Computed values

According to EAM (force field), ZrFeCo4 (space group F-43m, #216) has a bulk modulus B_0 of 194 GPa.
At the vdW-DF level, NiInCu2 (space group I-4m2) (remark: doubtful: it relaxed to a cell whose proportions differ from the given one's by over 8%) shows a N(E) within ~0.2 eV of E_F of 0.468 states/eV per atom and a ⟨v_F⟩ of 7.551 10⁵ m/s.
According to mBEEF, CaAuAlSi2 (space group I-4m2) has a mean atomic volume of 18.5 Å³/atom.
According to HSE06, SrAlSi (space group Cmcm, #63) (in the unit cell of CaAlSi) has a N(E) within ~0.2 eV of E_F of 0.355 states/eV per atom.
According to PBEsol, La2InAl (space group Fm-3m, #225) has a stiffness matrix element C44 of 45.22 GPa, an unscreened plasma energy averaged over polarisation directions of 3.087 eV, a bulk resistivity × MFP, directional mean of 31.59 10⁻¹⁶ Ω m² and a ν_VRH of 0.300.
At the PET-MAD-S 1.6 (machine-learned potential) level, AlInSbBi (space group Pmm2, #25) shows a minimum optical phonon frequency ω_min at the Γ point (imaginary modes negative) of 42.79 1/cm.
At the r2SCAN level, rock-salt ZrC (space group Fm-3m) (+2% uniaxial strain along [111], other dimensions held) shows a minimum optical phonon frequency ω_min at the Γ point (imaginary modes negative) of 381.2 1/cm.
At the r2SCAN level, Sn2PbSi (space group R3m, #160) (in the unit cell of Sn2GeSi) shows an average nearest-neighbour interatomic distance of 2.596 angstrom and an average Pb-site bond length (4 nearest neighbors) of 2.746 angstrom.
At the PBEsol level, Ti3WIr2 (space group P4/mmm, #123) (remark: doubtful: the cell is unstable against strain in DFT) shows a stiffness matrix element C11 of 248.2 GPa, a stiffness matrix element C12 of 271.7 GPa, a stiffness matrix element C13 of 170.6 GPa, a stiffness matrix element C33 of 364.7 GPa and a stiffness matrix element C44 of 91.65 GPa.
At the PBEsol level, Al2BNP2 (space group Cm, #8) shows a bulk modulus B_0 of 134 GPa.
According to PBEsol+DMFT, Mn2CoGa (space group F-43m, #216) (+3.6% (001) biaxial strain, out-of-plane dimension fixed) has a maximum long-time d-shell magnetic moment in the paramagnetic phase of 3.499 μ_B and a largest instantaneous d-electron local moment of 3.673 μ_B.
According to LDA, AlBN2 (space group P3m1, #156) (-1% (0001) biaxial strain) has a mean atomic volume of 7.9 Å³/atom.
According to PET-OMAD-S (machine-learned potential), Pb2HgSnSe4 (space group P2/m, #10) has a Voigt–Reuss–Hill shear modulus of 16.66 GPa, an E_Hill of 45.26 GPa, a ν_VRH of 0.359, a polycrystalline longitudinal sound velocity of 3.023 km/s, a polycrystalline shear wave velocity of 1.419 km/s and a Debye temperature from elastic wave velocities of 159.8 K.
According to r2SCAN+SOC, ScZn2 (space group P-3m1, #164) has a N(E) within ~0.2 eV of E_F of 0.518 states/eV per atom.
At the r2SCAN+D3(BJ) level, Te4AsP3Se2 (space group Cm) shows a ΔE_f of 0.09 eV per atom.
At the vdW-DF3-opt1 level, NbPtGa (space group F-43m) shows a ΔE_f of -0.59 eV per atom.
According to HSE06, RbMgBi (space group P4/nmm, #129) (-1.5% (110) biaxial strain) has a calculated minimum direct energy gap of 0.998 eV, a strain energy of 2.273 meV per atom and an average in-plane normal stress (+ tensile, − compressive) of -0.700 GPa.
At the PBEsol level, Si3Ge11 (space group R3m, #160) shows a minimum optical phonon frequency ω_min at the Γ point (imaginary modes negative) of 38.49 1/cm, a mean phonon thermal conductivity κ_ph at a temperature of 300 K of 33.69 W/(m K), a κ_lat ⊥ c at 300 K of 37.67 W/(m K), a κ_ph ∥ c at 300 K of 25.74 W/(m K) and an average lattice thermal conductivity of the isotopically pure crystal at 300 K of 38.08 W/(m K).
At the LDA level, Ca2MgTe3 (space group P-3m1) shows a calculated E_g of 1.39 eV.
According to HSE06, Al4CO4 (space group Cmc21, #36) (uniaxial strain ∥ [001]: +2.25%, transverse dimensions constant) has a minimum optical phonon frequency ω_min at the Γ point (imaginary modes negative) of 160.7 1/cm.
At the r2SCAN level, Ag2SnGeTe4 (space group Fmm2) shows a N(E) within ~0.2 eV of E_F of 0.057 states/eV per atom.
At the PET-OMat-S (machine-learned potential) level, Sr2Cu2GeSi (space group P4mm) shows a minimum optical phonon frequency ω_min at the Γ point (imaginary modes negative) of 65.16 1/cm.
According to HSE06, TiMoGe (space group P4/nmm) has a mean atomic volume of 15.2 Å³/atom.
According to LC-ωPBE, Pb6CdTe7 (space group I4/mmm, #139) has a mean atomic volume of 33.0 Å³/atom.
At the HSE06+D3(BJ) level, SnZrS2Te2 (space group Cm) shows a calculated E_g of 0.00 eV.
According to rVV10, WMo2STe4Se (space group Cm, #8) (remark: doubtful) has a conduction-band effective mass of 0.67 m_e.
According to r2SCAN, YV2Sn2 (space group I4/mmm) has a mean atomic volume of 20.8 Å³/atom.
At the r2SCAN level, Hg3Cd5S5Se3 (space group P3m1, #156) shows a mean atomic volume of 26.9 Å³/atom.
According to PBEsol, Sc2GaAlN4 (space group P4mm, #99) (remark: without LO-TO splitting) has a maximum zone-center phonon frequency (no LO-TO splitting) of 747 1/cm.
According to r2SCAN+D3(BJ), CuC2NH2I (space group P-1, #2) (remark: doubtful) has a hole effective mass m_h* harmonically averaged over directions of 1.017 m_e.
At the MACE-MPA-0 (machine-learned potential) level, NiPt3 (space group Pmmm, #47) (remark: without LO-TO splitting) shows a maximum zone-center phonon frequency (no LO-TO splitting) of 192 1/cm.
According to r2SCAN, TaNbSi3As (space group Cm, #8) (in the unit cell of TaNbAsP3) has a minimum optical phonon frequency ω_min at the Γ point (imaginary modes negative) of 94.15 1/cm.